Simulation summary

| crystal | space group | functional | result |
|---|---|---|---|
| ScY2La3O6 | C2/m | r2SCAN | average distance from Y to its 2 nearest neighbors 2.157 Å; average distance from Sc to its 2 nearest neighbors 2.034 Å |
| Co2Y4Mg3 | P2/m | r2SCAN | average distance from Y to its 2 nearest neighbors 2.759 Å |
| Sc5YC2 | C2/m | r2SCAN | average distance from Y to its 2 nearest neighbors 2.500 Å; average distance from Sc to its 2 nearest neighbors 2.281 Å |